Task: estimate the r2SCAN result for the (01-11) facet of trigonal AlF₉In₂ [P321].
Answer: specific surface energy 0.86 J/m²

Q: What does HSE06 give for CaCuO2 [P4/mmm] (remark: or more, without spin-orbit coupling)?
A: The largest eigenvalue of the HSE06 hole effective mass tensor is 50 m0.

Task: estimate the r²SCAN+U result for monoclinic MgO₂Ti [C2/m].
Answer: ΔHf -2.75 eV/atom

Q: What does PBEsol give for Ge2Te3 [R-3m]?
A: The average volume per atom is 26.2 A^3/atom.

Q: What does r²SCAN+rVV10 give for the (11-20) surface of Ge5Te4Se [R3m]?
A: The specific surface energy is 0.46 J/m².

Q: What does HSE06+D3 give for rhombohedral Al₄BiInSb₄ [R3m]?
A: The ΔHf is -0.11 eV/atom.

Task: estimate the r²SCAN+U result for rhombohedral CrLaO₃ [R-3c] (remark: without scattering by spins).
Answer: κL along a at 600 K (BTE, r2SCAN+U) 1.96 W/m·K, lattice thermal conductivity along the b axis at 600 K (BTE, r2SCAN+U) 1.96 W/m·K, lattice thermal conductivity along the c axis at 600 K (BTE, r2SCAN+U) 2.49 W/m·K, phonon thermal conductivity κph in the direction where it is highest, from the Boltzmann equation with r2SCAN+U at 600 K 2.49 W/m·K and κl,avg (600 K, isotopically pure, BTE, r²SCAN+U) 2.14 W/m·K

Q: What does HSE06 give for cubic HOTm [F-43m] (temperature: 300)?
A: The κL,c (300 K, BTE, HSE06) is 32.94 W/m·K.

Task: estimate the r2SCAN result for monoclinic RhSnZr [Cm].
Answer: bulk modulus B0 132 GPa

Q: What does r²SCAN+rVV10 give for rhombohedral BaO₈Sr₂V₂ [R-3m]?
A: The average volume per atom is 14.3 A^3/atom.

Task: estimate the HSE06 result for MoBO3 [R-3c] (temperature: 300) (remark: without scattering by spins).
Answer: κph at 300 K along the most thermally conductive direction, from the BTE at the HSE06 level 37.56 W/m·K, mean phonon thermal conductivity κph at 300 K for isotopically pure material (Boltzmann transport, HSE06) 38.93 W/m·K, lattice contribution to the a-axis thermal conductivity at 300 K (HSE06 + BTE) 37.56 W/m·K, phononic thermal conductivity κph parallel to the crystallographic b axis at 300 K from the BTE at the HSE06 level 37.56 W/m·K and κL,c (300 K, BTE, HSE06) 33.37 W/m·K

Q: What does r2SCAN give for orthorhombic AlGaN₂ [Pmc2₁]?
A: The magnetic moment per atom is 0.00 μB/atom.